DFT results

| Formula | Symmetry | System | Functional | Remark | Calculated smallest direct gap [eV] | measured |
|---|---|---|---|---|---|---|
| GaBAs2 | P-4m2 | at 9 GPa | hybrid DFT (HSE06) | - | 1.251 | - |
| wurtzite BeO | P63mc | +6.75% shear strain between [1-100] and [11-20] | PBE0-1/3 | - | 11.03 | unstrained BeO (P63mc): band gap = 10.4 eV |
| LaLuS3 | Pnma | - | hybrid DFT (HSE06) | - | 3.467 | - |
| Pb2CdSe2Te | P3m1 | - | DFT (LDA) | doubtful: the gap is so narrow that the bands may be crossed or inverted | 0.370 | - |
| ordered Ba0.5Ca0.5S | R-3m | under biaxial strain of +1.6% in the (0001) plane | DD-r2SCANH | - | 4.308 | - |
| CsAcF4 | P4/mmm | +1% [001] uniaxial strain | HSEsol | - | 8.152 | - |
| Sc2InGaN4 | Cmmm | +3.6% biaxial strain in the (100) plane, other dimensions held | TASK | - | 0.846 | - |
| ZnSiN2 | I-42d | - | PBEsol+D3(BJ) | - | 3.371 | - |
| ordered BiSeBr0.75Cl0.25 | Cm | - | HISS | - | 2.085 | - |
| ordered Sr0.5Ba0.5S0.5Se0.5 | R3m | - | vdW-DF-cx | - | 2.451 | - |
| Sr3Bi2O4Te2 | R-3m | - | HISS | - | 2.408 | - |
| cubic BAs | F-43m | - | DFT-PBEsol | - | 3.251 | smallest direct gap = 4.12 eV (298 K, ellipsometry) |